Computed values

We ran transition-state theory on HSE06-D3(BJ)//r²SCAN+rVV10 on the reaction Ge2H6(g) → GeH3* + GeH3* (dissociative adsorption; the two halves go to facing atoms of two dimer rows) at whichever two nearby dimer atoms give the lowest path (bare Si and bare Si) on clean strained-Si (001) surface (2×1, +3.0% in-plane strain) (lateral cell area of 2.51 nm²) (remark: r2SCAN+rVV10 missed its lab check on barriers; the path was followed in a higher electronic state) and found that its log10(k/s⁻¹) from the adsorbed state at 800 °C is 9.9 and its log10(k/s⁻¹) from the adsorbed state at 1000 °C is 10.3.
We ran transition-state theory on RPBE//r²SCAN+rVV10 on the reaction H* + H* → H2(g) (recombinative desorption) at facing atoms of two dimer rows (Si-H and Ge-H) on otherwise clean silicon (001)-(2×1) surface (lateral cell area of 2.36 nm²) (remark: r2SCAN+rVV10 missed its lab check on barriers; a bare dimer is flat rather than buckled in some state; a spin crossing wasn't calculated; a state with two lone dangling bonds may have a lower, spin-polarized form) and found that its log10 k (k in s⁻¹) at 400 °C is -0.9, its log10 k (k in s⁻¹) at 600 °C is 2.4, its log10 k (k in s⁻¹) at 800 °C is 4.5 and its log10 k (k in s⁻¹) at 1000 °C is 5.9.
We ran transition-state theory on r²SCAN+rVV10 on the reaction O-H* + O-ZrCl3* → (O)2ZrCl2* + HCl (later ligand exchange; following O-H* + ZrCl4 → O-ZrCl3* + HCl; the grafted Zr is bonded to one O and one OH of the surface) on amorphous SiO2 with 4.1 OH per nm² (1.45 nm² cell) (remark: this method missed its lab check on barriers; a higher saddle may lie on the way; one patch of a glass that a learned potential made; the products lie above the transition state; the saddle may be that of another motion) and found that its log10 k (k in s⁻¹) at 100 °C is 6.9, its log10 k (k in s⁻¹) at 200 °C is 8.1, its log10 k (k in s⁻¹) at 300 °C is 8.9 and its log10 k (k in s⁻¹) at 400 °C is 9.5.